Simulation summary

With r2SCAN+rVV10//rev-vdW-DF2, we obtain for Mo(CO)2(ads) → Mo(CO)(ads) + CO(ads) on Mo(111) (remark: the same calculation in rev-vdW-DF2 missed its lab check; the saddle has no imaginary mode on a rigid slab) an E_TS − E_IS, with the adsorbed reactant as initial state of 0.34 eV.
With r2SCAN + Boltzmann transport with a constant mean free path, we obtain for BaMg2Si2 (I4/mmm) (r2SCAN structure) (remark: not checked against measurements) a transverse orbital magnetoresistance ratio averaged over three axes for field times mean free path of 100 T nm of 3.3 %, a transverse orbital magnetoresistance ratio averaged over three axes for field times mean free path of 1000 T nm of 120 %, an orbital Δρ/ρ (B ∥ I, three-axis average, Bℓ = 100 T nm) of 1.2 % and an orbital Δρ/ρ (B ∥ I, three-axis average, Bℓ = 1000 T nm) of 13 %.
Calculations on Ir on Si's site in alpha-quartz SiO2 (P3221) (net spin 2 μB at charge -3 and 1 μB at charge -4) with r2SCAN meta-GGA (remark: the spin is unsure; an unsure charge correction; such values missed their lab check) yield a full width at half maximum of the emission band at 0 K for hole capture at charge -4 of 0.58 eV.
Calculations on the reaction SiH3CH2CHCH2* → CH2CHCH2* + SiH3* on Ni-terminated δ-Ni2Si(100) (axes b < a < c) with r2SCAN+rVV10//rev-vdW-DF2 (remark: not checked against measurements) yield a reaction energy at infinite separation of the adsorbed species of -0.25 eV.